DFT results

| crystal | symmetry | case | method | remark | isotropic hyperfine interaction with the ²⁹Si nucleus [MHz] | axial component b of the ²⁹Si hyperfine tensor (A∥ = a + 2b) [MHz] |
|---|---|---|---|---|---|---|
| diamond cubic Si | Fd-3m | Se on Si's site next to Sn on Si's site, charge +1, spin 1/2, about C3v symmetry, nucleus: Si with 4 Si at 2.35 to 2.36 Å, 5.81 Å from the atom with the most spin, mean of 3 alike | HSE06 | probably depends on the cell's size; the isotropic part lacks core polarization | -14.0 | -0.36 |
| 4H-SiC | P6$_3$mc | beryllium-scandium pair ($\mathrm{Be_{Si}}$–$\mathrm{Sc_{Si}}$), 4H polytype, charge 0, spin 1/2, on the quasi-cubic site of Si and the quasi-cubic site of Si, about C1 symmetry, nucleus: Si with 3 C at 1.81 to 1.83 Å, 2.93 Å from the atom with the most spin | DD-PBE0 on HSE06 geometries | the isotropic part lacks core polarization | -4.26 | -5.56 |